Simulation summary

PET-MAD-S 1.6 (machine-learned potential) run on MnP-type PdGe [Pnma], (001) surface, 6.3 Å film finished: surface energy γ = 1.19 J/m2
SevenNet-0 (machine-learned potential) run on theta-Al2O3, (001) surface plane, 5.5 Å thick finished: surface energy γ = 0.88 J/m2; vs experimental value: Al2O3 (phase not stated): mean surface energy 0.905 J/m² (face)
MACE-MPA-0 (machine-learned potential) run on AlFeCo2 [P4/mmm], (110) surface plane, 8.1 Å thick finished: surface energy γ = 2.18 J/m2
DFT (r2SCAN) run on HfZr2N3 [I4/mmm], (110) surface, 6.9 Å film (remark: doubtful: it includes the strain energy of another functional's geometry) finished: surface energy γ = 1.61 J/m2
DFT-PBE run on cinnabar HgTe, (10-10) surface plane, 6.8 Å thick finished: surface energy γ = 0.17 J/m2
DFT (r2SCAN) run on KCaCO3F [P-6m2], (11-20) surface, 7.7 Å film finished: surface energy γ = 0.55 J/m2
CHGNet 0.3.0 (machine-learned potential) run on Cu2SrSb2 [P4/nmm], (100) surface plane, 6.8 Å thick finished: surface energy γ = 0.34 J/m2
vdW-DF-C09 run on orthorhombic-I HfO2, (001) surface plane, 10.1 Å thick (remark: doubtful: it includes the strain energy of another functional's geometry) finished: surface energy γ = 2.10 J/m2